DFT results

Crystal & Space group & Case & Method & Remark & Result \\
\hline
β-Ga2O3 & - & arsenic dopant on an oxygen site, on the O site with 3 Ga neighbours at a mean 1.87 Å, net spin 0 μB at charge +1 and 1 μB at charge 0, in a metastable form at charge 0 & HISS & one charge is never the lowest (negative U); such values missed their lab check & vertical photoionization energy for electron emission from charge state 0 2.99 eV \\
a Ge dangling bond (backed by two Ge and one O) near the interface of HfO2 on Ge(001) & - & 0.3 Å into the Ge from interface 2, the lower (001) face of Ge against HfO2 & HISS & one site in one model; the same calculation in HSE06 failed its lab check on Si and SiC & defect effective U parameter centered on charge state 0 0.41 eV \\
held-flat layered hexagonal Ga0.75Sc0.25N with 12.5% O substituting on the anion sublattice and 4.17% charge-compensating vacancies on the cation sublattice & - & stress-free, one quasi-random Ga34Sc12N42O6 cell & DFT-LDA & not checked against measurements & lattice parameter a 3.402 Å; unit-cell edge c 4.469 Å \\
B2 HgLu & - & r2SCAN structure & HSE06 + Boltzmann transport with a constant relaxation time & the same calculation in r2SCAN missed its lab check on Hall coefficients for a constant mean free path & ordinary RH (295 K, B → 0) 0.533 ×10⁻¹⁰ m³/C \\
reaction Mo(Cp)* → Mo* + (Cp)* on Si-terminated hexagonal MoSi2(10-11) & - & - & r²SCAN+rVV10//rev-vdW-DF2 & this method puts whole depositions too far uphill & reaction energy for separately adsorbed reactants and products 2.43 eV \\
cubic Sc2O3 & Ia-3 & fluorine at an interstitial site, with the pure elements as reservoirs & r²SCAN with HSE06 band edges & a lower state may be missing; not checked against measurements & E_form (EF at midgap) -2.67 eV; ground-state defect charge for EF − EV = Eg/2 -1 e \\
isolated system of one neutral hydrogen atom and one neutral chlorine atom & - & lowest electronic state found, head-on collision, by centre-of-mass energy & scalar-relativistic CCSD(T) & not checked against measurements & apsis of the collision at 1000 eV 0.1215 Å; apsis of the collision at 3000 eV 0.0567 Å \\
gaseous Ru(SiH3)2(CO)3 & - & - & ωB97X-D3(BJ) & - & dipole moment μ 2.41 D \\
bulk SiGe (F-43m) in which 1.56% of the germanium sites are occupied by carbon (impurity density 3.7×10²⁰ cm⁻³) & - & ordered alloy, periodic array of neutral dopants, at the undoped r2SCAN lattice, no spin-orbit coupling & DFT (r2SCAN) & not checked against measurements & calculated Eg (undoped host) 0.774 eV \\
gaseous SiCl3(NEt2) & - & name: trichloro(diethylamino)silane & ωB97M-V//ωB97X-D3(BJ) & not checked against measurements & vertical ionization potential 8.90 eV; adiabatic ionization potential 8.37 eV; EA (adiabatic) 0.17 eV; VDE of the anion 2.30 eV \\
wz-AlN with a cation-site Gd concentration of 33.3% & - & (0001) film at -3% biaxial strain, one quasi-random Al32Gd16N48 cell, uniform polarization reversal through the layered hexagonal structure & r²SCAN+rVV10 & not checked against measurements & ferroelectric switching barrier 471.7 meV per formula unit; reaction energy of polarization switching, E_final − E_initial, without dopant rearrangement 7.4 meV per formula unit \\
capture of a free electron by vapor-phase Ge(OH)3 with dissociation to Ge(OH)2⁻ + OH & - & - & r²SCAN-D4//ωB97X-D3(BJ) & not checked against measurements & thermodynamic threshold (T = 0 K) 1.99 eV \\
alpha-CaF2 & - & lithium dopant on a calcium site & hybrid DFT (HSE06) & the carriers may be the host's own; a charge may not be stable; the host's gap may be too narrow; not checked against measurements & E(+/0) - E_VBM 0.65 eV; E_CBM - E(+/0) 8.80 eV \\
amorphous Ga-Zn oxide (Ga:Zn = 1:5) & - & Zn atom (neighbours O at 1.93, 1.96 and 2.06 Å; nearest metal Ga at 2.71 Å; 1.96 Å from the defect) at an O vacancy holding one H (charge 0; as H on metal; the missing O was bonded to 1 Ga and 3 Zn; nearest metals Ga at 1.6 Å, Zn at 2.0 Å, Zn at 2.1 Å, Zn at 2.8 Å and Ga at 3.2 Å) & DFT (r2SCAN) & not checked against measurements; a learned potential made the glass; the isotropic part lacks core polarization; this form is never the stable one in HSE06 & A_iso(⁶⁷Zn) 297 MHz; ⁶⁷Zn HFC tensor principal value of least magnitude 286 MHz; intermediate-magnitude ⁶⁷Zn A-tensor principal component 289 MHz; largest-magnitude ⁶⁷Zn A-tensor principal component 316 MHz \\
the gas-phase reaction WCl2(NH2)4 → WCl2(NH2)3 + NH2 & - & - & ωB97M-V//PBE0-D3(BJ) & not checked against measurements & bond dissociation enthalpy at 298 K 177.8 kJ/mol; Gibbs energy change on reaction at 298 K and 1 bar 129 kJ/mol; Gibbs energy change on reaction at 500 K and 1 bar 96 kJ/mol; Gibbs energy change on reaction at 700 K and 1 bar 64 kJ/mol \\
HI adsorbed on the bare (110) facet of W & - & coverage 0.88 per nm², intact & r²SCAN+rVV10 & at best metastable, as a reacted form is lower in r2SCAN+rVV10 & substrate deformation energy E_def,sub 0.07 eV; deformation energy of the adsorbate 0.07 eV; E_int between the deformed adsorbate and surface -1.12 eV; nonlocal dispersion component of E_ads -0.31 eV; adsorption-induced change in zero-point energy 0.03 eV; ω_max of the adsorbate (harmonic) 1686 cm-1 \\
single B adatom on clean TiN(100) & - & - & RPBE & the same calculation in r2SCAN+rVV10 missed its lab check on barriers & hopping diffusion barrier E_hop along the lowest-barrier direction 1.076 eV \\
bimolecular gas-phase exchange HfF4 + SiH2Cl2 → HfHF3 + SiHCl2F & - & - & ωB97X-D3(BJ) & - & r(Hf–H) for the bond formed in the first product 1.85 Å; MBO of the newly formed Hf–H bond in product 1 0.97; Hirshfeld charge of Hf in the first product 0.96 e; distance between the newly bonded Si and F atoms in the second product 1.59 Å; Mayer bond order of the new Si-F bond in the second product 1.15; Si Hirshfeld charge (product 2) 0.43 e \\
dissociative ionization of gaseous ReBr2 into ReBr + Br⁺ + 2 e⁻ by electron impact & - & - & ωB97M-V//ωB97X-D3(BJ) & not checked against measurements; a ground state's spin is unsure & thermodynamic threshold (T = 0 K) 15.74 eV \\
Pt(CH3)2(CO)/PtSi(011), Si-terminated, axes b < a < c & - & - & rev-vdW-DF2 & some starts fell apart, so it may be short-lived & shortest Pt–Si bond length between adsorbate and surface 2.36 Å; shortest Pt-Pt bond length at the adsorbate/surface interface 2.89 Å; longest platinum-carbon bond length in the adsorbate 2.17 Å; C–O bond distance in the adsorbate 1.15 Å \\
gas-phase reaction [GaH2Me]2 → 2 GaH2Me & - & - & ωB97M-V//PBE0-D3(BJ) & not checked against measurements & dissociation enthalpy at 298 K 95.1 kJ/mol; Gibbs energy change on reaction at 298 K and 1 bar 49 kJ/mol; Gibbs energy change on reaction at 500 K and 1 bar 16 kJ/mol; Gibbs energy change on reaction at 700 K and 1 bar -15 kJ/mol \\
tungstenite (WS2) & P6_3/mmc & pair made of hydrogen at an interstitial site and a carbon dopant on a sulfur site, 2H polytype, at the measured lattice, charge -1, C3v symmetry, local vibrational mode: the highest of 4, mainly a stretch of C-H & hybrid DFT (HSE06) & - & harmonic frequency ω 3144 cm-1 \\
Ge dangling bond back-bonded to three Ge atoms near the Al2O3/Ge(001) interface & - & 0.6 Å into the Ge from interface 2, the lower (001) face of Ge against Al2O3, total charge 0, reaction: Ge• + H2O → Ge-OH + H & r²SCAN+rVV10 & one path at one site in one model; the bonds that change differ from those named; the released atom ends up bonded, not free; the start is hardly a minimum; not checked against measurements & barrier for the forward reaction 0.00 eV \\
12.5 cat.% La + 6.25 cat.% Ti co-doped tetragonal HfO2 (P42/nmc) with compensating O vacancies on 3.12% of O sites & - & stress-free, one quasi-random Hf26La4Ti2O62 cell & DFT (PBEsol) & not checked against measurements; the tetragonal cell is distorted, and is tetragonal only on average & ⟨ε∞⟩ 5.18 \\
CaNiGa2 & Cmcm & r2SCAN structure, axes a < c < b & r²SCAN + Boltzmann transport with a constant mean free path & this method missed its lab check; the bands' parts of the mean Hall coefficient nearly cancel, so unequal scattering could change even its sign & normal Hall coefficient at 295 K (low field along a, negative for n-type conduction) -0.315 ×10⁻¹⁰ m³/C; initial slope dρ_H/dB of the ordinary Hall resistivity for B ∥ b at 295 K (negative if electron-like) 2.78 ×10⁻¹⁰ m³/C; normal Hall coefficient at 295 K in a weak magnetic field parallel to c (negative for n-type conduction) -1.02 ×10⁻¹⁰ m³/C; direction-averaged ordinary low-field Hall coefficient RH at 295 K (negative for electrons) 0.482 ×10⁻¹⁰ m³/C \\
aluminum monovacancy on the mixed aluminum–ruthenium termination of CsCl-type RuAl(211) & - & ideal cut & DFT (PBEsol) & the same calculation in r2SCAN missed its lab check on pure metals' adatoms; its lowest form is Ru vacancy plus Ru on Al's site; a lower path may exist; this ideal face wouldn't be stable in equilibrium; uses lower magnetic states in which it wasn't relaxed & migration barrier across [01-1] 3.24 eV; activation energy Q for diffusion transverse to [01-1], formation plus migration, at exact stoichiometry and 300 °C 3.41 eV; ETS − E(lowest metastable state) on the migration path across [01-1] 2.97 eV; relative saddle energy (path ⊥ [01-1], unreconstructed defect taken as zero) 1.99 eV \\
(110) facet of NiF2 & - & reaction Ni* + F* + Sn(acac)2(g) → Ni(acac)* + SnF(acac)(g) at a top Ni atom (originally bonded to 5 F), 1.20 nm² cell & ωB97M-V//r²SCAN+rVV10 & not checked against measurements & reaction energy of ligand uptake -0.89 eV \\
hafnon (HfSiO4) & - & silicon–oxygen divacancy, charge -3, spin 1/2, about Cs symmetry, nucleus: O with 2 Hf at 1.92 to 1.98 Å, 4.51 Å from the atom with the most spin & hybrid DFT (HSE06) & - & principal component of A(¹⁷O) with the smallest absolute value -2.20 MHz; ¹⁷O HFC principal value Aii (second largest in magnitude) -2.48 MHz; principal component of A(¹⁷O) with the largest absolute value -10.6 MHz; A_iso^core(¹⁷O) 1.93 MHz \\
Ni3/Al(111) & - & - & r²SCAN+rVV10 & this method missed its lab check; reactions weren't searched for, so a lower one may exist & ΔE (surface-bond-breaking vs lowest-energy intact configuration) -1.18 eV \\
polar orthorhombic Hf0.5Zr0.5O2 (space group 29) with a cation-site Sn fraction of 12.5% & - & stress-free, one quasi-random Hf14Zr14Sn4O64 cell, uniform polarization reversal through the tetragonal structure & HSE06 on r²SCAN+rVV10 geometries & not checked against measurements; the tetragonal structure is no minimum here, so the path may pass by others & ferroelectric switching barrier 55.0 meV per formula unit \\
Si3H8 adsorbed on Si-terminated HfSi(210) (axes b < c < a) & - & - & optB88-vdW//rev-vdW-DF2 & the same calculation in rev-vdW-DF2 missed its lab check; an adsorbate has partly split & adsorption energy E_ads (negative = bound) -2.26 eV; E_form using SiH4 gas and H2 gas as references -2.06 eV \\
vacant O site near the interface of SiO2 on the (110) surface of Si0.75Ge0.25 strained to Si & - & 0.6 Å into the amorphous SiO2 from interface 2, at a site bonded to 2 Si, Fermi level at the VBM of Si0.75Ge0.25, against O2 molecules & hybrid DFT (HSE06) & one site in one model; not converged with the cell's size; not checked against measurements & formation energy, charge state +2 7.42 eV \\